Simulation summary

InPtMg (F-43m, #216)
functional: r2SCAN
density: 8.81 g/cm³
energy above competing phases: 14 meV/atom
cohesive energy: 3.94 eV/atom
states at Fermi level: 0.43 per eV per atom

zincblende MgTe
functional: r2SCAN+rVV10
density: 3.78 g/cm³
cohesive energy: 3.19 eV/atom
measured: MgTe (phase not stated): cohesive energy 2.86 eV per atom (heats of formation); MgTe (wurtzite, P63mc): density 3.85 g/cm³